crystal	space group	functional	result
Na3WO4Cl	P4/nmm	DFT-r2SCAN	average on-site harmonic force constant for sodium 49 N/m; average on-site harmonic force constant for tungsten 1071 N/m; average on-site harmonic force constant for oxygen 269 N/m; average on-site harmonic force constant for chlorine 58 N/m
Ru4YLaP4	P4/mmm, #123	DFT-r2SCAN	average on-site harmonic force constant for lanthanum 74 N/m; average on-site harmonic force constant for yttrium 102 N/m; average on-site harmonic force constant for ruthenium 271 N/m; average on-site harmonic force constant for phosphorus 198 N/m
6H-A phase of NiBa3Sb2O9	-	r2SCAN+U	average on-site harmonic force constant for barium 93 N/m; average on-site harmonic force constant for nickel 151 N/m; average on-site harmonic force constant for antimony 614 N/m; average on-site harmonic force constant for oxygen 182 N/m
ScAgF4	P21/c, #14	DFT-r2SCAN	average on-site harmonic force constant for silver 60 N/m; average on-site harmonic force constant for scandium 303 N/m; average on-site harmonic force constant for fluorine 102 N/m
FeK2F5	Pnma, #62	r2SCAN+U	average on-site harmonic force constant for potassium 40 N/m; average on-site harmonic force constant for iron 358 N/m; average on-site harmonic force constant for fluorine 102 N/m
VCa3N3	Cmcm, #63	DFT-r2SCAN	average on-site harmonic force constant for calcium 116 N/m; average on-site harmonic force constant for vanadium 479 N/m; average on-site harmonic force constant for nitrogen 187 N/m
CaSr2F6	Immm, #71	DFT-r2SCAN	average on-site harmonic force constant for strontium 145 N/m; average on-site harmonic force constant for calcium 118 N/m; average on-site harmonic force constant for fluorine 79 N/m
YO	R-3m	DFT-r2SCAN	average on-site harmonic force constant for yttrium 163 N/m; average on-site harmonic force constant for oxygen 142 N/m
Ca4AsNSe	I4mm, #107	DFT-r2SCAN	average on-site harmonic force constant for calcium 92 N/m; average on-site harmonic force constant for arsenic 76 N/m; average on-site harmonic force constant for nitrogen 154 N/m; average on-site harmonic force constant for selenium 57 N/m
antifluorite dilithium oxide	-	DFT-r2SCAN	average on-site harmonic force constant for lithium 100 N/m; average on-site harmonic force constant for oxygen 156 N/m
AuK2PO4	P21/m, #11	DFT-r2SCAN	average on-site harmonic force constant for potassium 40 N/m; average on-site harmonic force constant for gold 212 N/m; average on-site harmonic force constant for phosphorus 973 N/m; average on-site harmonic force constant for oxygen 318 N/m
In2Te5	I4/m	r2SCAN+rVV10	average on-site harmonic force constant for indium 108 N/m; average on-site harmonic force constant for tellurium 83 N/m
Cu4HfS4	I-42m	DFT-r2SCAN	average on-site harmonic force constant for copper 56 N/m; average on-site harmonic force constant for hafnium 342 N/m; average on-site harmonic force constant for sulfur 148 N/m
UCsO3F	P21/m, #11	DFT-r2SCAN	average on-site harmonic force constant for cesium 37 N/m; average on-site harmonic force constant for uranium 662 N/m; average on-site harmonic force constant for oxygen 204 N/m; average on-site harmonic force constant for fluorine 54 N/m
ZnGeTeO6	P312, #149	DFT-r2SCAN	average on-site harmonic force constant for zinc 86 N/m; average on-site harmonic force constant for germanium 444 N/m; average on-site harmonic force constant for tellurium 780 N/m; average on-site harmonic force constant for oxygen 262 N/m
DyAl3(BO3)4 (dysprosium aluminoborate)	R32, #155	DFT-r2SCAN	average on-site harmonic force constant for dysprosium 220 N/m; average on-site harmonic force constant for aluminum 320 N/m; average on-site harmonic force constant for boron 645 N/m; average on-site harmonic force constant for oxygen 382 N/m
CrBO3	R-3c	r2SCAN+U	average on-site harmonic force constant for chromium 363 N/m; average on-site harmonic force constant for boron 614 N/m; average on-site harmonic force constant for oxygen 370 N/m
triclinic WO3	P-1	DFT-r2SCAN	average on-site harmonic force constant for tungsten 747 N/m; average on-site harmonic force constant for oxygen 282 N/m
TaOI2	C2/m, #12	r2SCAN+rVV10	average on-site harmonic force constant for tantalum 302 N/m; average on-site harmonic force constant for oxygen 199 N/m; average on-site harmonic force constant for iodine 95 N/m
BaAl2Si2O8	C2/c	DFT-r2SCAN	average on-site harmonic force constant for barium 80 N/m; average on-site harmonic force constant for aluminum 482 N/m; average on-site harmonic force constant for silicon 773 N/m; average on-site harmonic force constant for oxygen 345 N/m
GaAl3Sb4	P-43m	r2SCAN+rVV10	average on-site harmonic force constant for gallium 125 N/m; average on-site harmonic force constant for aluminum 135 N/m; average on-site harmonic force constant for antimony 149 N/m
RhInSr3O6	R-3c, #167	DFT-r2SCAN	average on-site harmonic force constant for strontium 120 N/m; average on-site harmonic force constant for indium 247 N/m; average on-site harmonic force constant for rhodium 536 N/m; average on-site harmonic force constant for oxygen 158 N/m
PtFeSr2O6	P21/c, #14	r2SCAN+U	average on-site harmonic force constant for strontium 94 N/m; average on-site harmonic force constant for iron 173 N/m; average on-site harmonic force constant for platinum 696 N/m; average on-site harmonic force constant for oxygen 166 N/m
CoHoSi2	Cmcm, #63	DFT-r2SCAN	average on-site harmonic force constant for holmium 121 N/m; average on-site harmonic force constant for cobalt 196 N/m; average on-site harmonic force constant for silicon 154 N/m
ordered In0.125Ga0.875N	Cm, #8	DFT-r2SCAN	average on-site harmonic force constant for indium 314 N/m; average on-site harmonic force constant for gallium 288 N/m; average on-site harmonic force constant for nitrogen 295 N/m
TaEuBa2O6	R-3, #148	DFT-r2SCAN	average on-site harmonic force constant for barium 88 N/m; average on-site harmonic force constant for europium 239 N/m; average on-site harmonic force constant for tantalum 434 N/m; average on-site harmonic force constant for oxygen 153 N/m
MnP2O7	P-1, #2	r2SCAN+U	average on-site harmonic force constant for manganese 494 N/m; average on-site harmonic force constant for phosphorus 957 N/m; average on-site harmonic force constant for oxygen 375 N/m
HoAsO4	I41/amd	DFT-r2SCAN	average on-site harmonic force constant for holmium 242 N/m; average on-site harmonic force constant for arsenic 809 N/m; average on-site harmonic force constant for oxygen 274 N/m
CdV2P4O14	P-1, #2	r2SCAN+U	average on-site harmonic force constant for cadmium 86 N/m; average on-site harmonic force constant for vanadium 341 N/m; average on-site harmonic force constant for phosphorus 1010 N/m; average on-site harmonic force constant for oxygen 372 N/m
GaTe (gallium monotelluride)	R3m, #160	r2SCAN+rVV10	average on-site harmonic force constant for gallium 130 N/m; average on-site harmonic force constant for tellurium 112 N/m
luzonite-type In0.75Ga0.25As	P-43m, #215	r2SCAN+rVV10	average on-site harmonic force constant for indium 136 N/m; average on-site harmonic force constant for gallium 131 N/m; average on-site harmonic force constant for arsenic 158 N/m
TiBa4P4	P-43n, #218	r2SCAN+rVV10	average on-site harmonic force constant for barium 59 N/m; average on-site harmonic force constant for titanium 224 N/m; average on-site harmonic force constant for phosphorus 91 N/m